cubic NaBaHgSb in F-43m | PBEsol+D3 | mean electron effective mass 0.17 m_e
monoclinic Mg2Hg4Se5S in Cm | rSCAN | mean electron effective mass 0.07 m_e
monoclinic ScClI2 in C2/m | vdW-DF3-opt1 (remark: doubtful) | mean electron effective mass 1.31 m_e
tetragonal Be2Cd2STe3 in P-4m2 | MS0 | mean electron effective mass 0.16 m_e
trigonal CsScCdCl6 in P312 | GAM | mean electron effective mass 2.38 m_e
rhombohedral Cd3MgSTe3 in R3m | DFT-r2SCAN | mean electron effective mass 0.15 m_e
tetragonal K5AgO2Te in P4/mmm | DFT-r2SCAN | mean electron effective mass 1.13 m_e
orthorhombic Al5N2P2As in Imm2 | DFT-PBEsol | mean electron effective mass 0.38 m_e
trigonal Al2NP in P3m1 | HSEsol (remark: doubtful: the gap is so narrow that the bands may be inverted) | mean electron effective mass 0.22 m_e
BaSr2CaSe3S in Pm | DFT-PBEsol (remark: doubtful) | mean electron effective mass 0.39 m_e
ZrPbO4 in I-4m2 | DFT-r2SCAN | mean electron effective mass 0.54 m_e
Pb7S5Se2 in R-3m | DFT-HSE06 (remark: doubtful) | mean electron effective mass 0.16 m_e
tetragonal HfZrCo2As2 in P-4m2 | DFT-PBEsol (remark: doubtful) | mean electron effective mass 0.79 m_e
rhombohedral Ba2AuAs in R3m | DFT-r2SCAN | mean electron effective mass 0.42 m_e
tetragonal Ba2ZrGeO6 in P4/mmm | DFT-PBEsol | mean electron effective mass 0.31 m_e
cubic Sr2AlVO6 in Fm-3m | N12 (remark: doubtful) | mean electron effective mass 1.28 m_e
rhombohedral MgCd3Ge2O8 in R-3m | TASK | mean electron effective mass 0.28 m_e
YLuInF7 in Amm2 | r2SCAN+rVV10 | mean electron effective mass 0.98 m_e
Hg3In3As2PSe3 in Cm | HSEsol | mean electron effective mass 0.03 m_e
trigonal Mg2CdZnS4 in P3m1 | DFT-r2SCAN | mean electron effective mass 0.22 m_e
trigonal BaPtSO6 in P312 | r2SCAN+D3(BJ) | mean electron effective mass 2.21 m_e
orthorhombic NaLi2F3 in Immm | DFT-HSE06 | mean electron effective mass 0.68 m_e
tetragonal Cs2ZnSnTe4 in I-42m | HLE17 | mean electron effective mass 0.63 m_e
monoclinic PbNb2O6 in C2/m | DFT-r2SCAN | mean electron effective mass 1.01 m_e